DFT results

formula, space group, system, theory, remark, result
Co10NiPtAl4, Imm2, -, N12, doubtful: it includes the strain energy of another functional's geometry, formation enthalpy -0.28 eV/atom
(112̄0)-oriented rhombohedral CaZnSbH surface, R3m, film 6.4 angstroms in thickness, HSE06, -, film thickness t from the outermost nuclear positions 4.873 Å; shortest interatomic distance 1.662 Å
(110)-oriented chalcopyrite CuBSe₂ surface, I4̄2d, film 7.4 angstroms in thickness, LDA, doubtful: it includes the strain energy of another functional's geometry, surface energy 0.53 J/m²
tetragonal ordered Ba₀.₇₅Sr₀.₂₅Mg, P4/mmm, "neutral V_Mg defect (8-fold site), pure-element reservoirs, 32-atom supercell", SCAN+rVV10, doubtful: it includes the strain energy of another functional's geometry, defect formation enthalpy ΔH_f 0.53 eV
monoclinic AgAuCl₄, C2/c, "2D sheet, 1 monolayer", HSE06+D3, -, ionization potential 7.85 eV
Sr₅Sn₂, -, "slab model of the (001) surface, about 8 Å thick, with lead in place of the outermost tin", WC, -, ionization potential 2.97 eV
MgNi2Ga, P4/mmm, "(110) surface, 8.3 Å film", PBEsol, -, work function 4.28 eV
δ′-NbN, -, "Cu_Nb defect, substitution level 1/18", r2SCAN, -, energy of substitution 3.60 eV
rock-salt ScS, Fm-3m, "Ba substituting for Sc, 1 in 16", r2SCAN, doubtful: it includes the strain energy of another functional's geometry, energy of substitution 1.44 eV
Li2InSbSe4, I-4m2, "(100) surface, 5.6 Å film", HSE06, -, calculated smallest direct gap 1.115 eV
tetragonal TaW₄Ir₅, P4/mmm, -, PET-OMat-S (machine-learned potential), -, polycrystalline shear modulus in the Voigt-Reuss-Hill approximation 163.9 GPa; Hill-averaged Young's modulus 417.9 GPa; C11 610.2 GPa; C12 98.93 GPa; C13 205.2 GPa; C33 553.8 GPa
trigonal HfTa₃C₂, P3̄m1, "Sc_Hf defect, substitution level 1/6", HSE06, -, density of states within about 0.4 eV of the Fermi energy 0.381 states/eV per atom
monoclinic Sr₅CaO₆, C2/m, -, evGW@r²SCAN, -, calculated maximum bandgap in the neighbourhood of the Fermi energy 5.288 eV; calculated energy of the lowest unoccupied state relative to the highest occupied state 5.288 eV
α-SnF₂, -, "Ge_Sn defect (3-fold site), Ge doping level: 12.5%", r2SCAN, -, calculated maximum bandgap in the neighbourhood of the Fermi energy 3.508 eV; calculated energy of the lowest unoccupied state relative to the highest occupied state 3.508 eV
monoclinic Rh₃PtGa₂, P2/m, -, SCAN, -, density of states within about 0.4 eV of the Fermi energy 0.647 states/eV per atom
orthorhombic MnRhP, Pnma, -, r2SCAN, -, mean atomic volume 13.4 Å³ per atom